DFT results

formula; space group; system; method; result
Mo3Co4ZnGe4; I-42m; -; r²SCAN+rVV10; V/N 14 Å3/atom
Mn9Ir4Pd7; P4mm; -; r²SCAN; "ρ 11.67 g/cm3; E_hull (compound itself excluded from the hull) 25 meV/atom; cohesion energy 4.78 eV/atom; N(EF) 0.54 per eV per atom"
PdPt7; Fm-3m; -; r²SCAN; V/N 15 Å3/atom
Mn4NiCu4; I4/mmm; -; r²SCAN; V/N 13 Å3/atom
AlSnAsO4; Pmc21; -; r²SCAN+rVV10; V/N 13 Å3/atom
ScHfTi2CoPd11; Amm2; -; r²SCAN; "shear modulus G 77 GPa; Young's modulus 203 GPa"
NaTiSe2; R-3m; bands: r2scan, kelvin: 600; r²SCAN+DMFT on the frontier bands at 600 K; instantaneous local moment √⟨m_z²⟩ from DMFT for the frontier bands 1.02 Bohr magnetons
orthorhombic strontium zirconate; Pnma; (1 2 1) facet; r²SCAN; specific surface energy 1.3 J/m2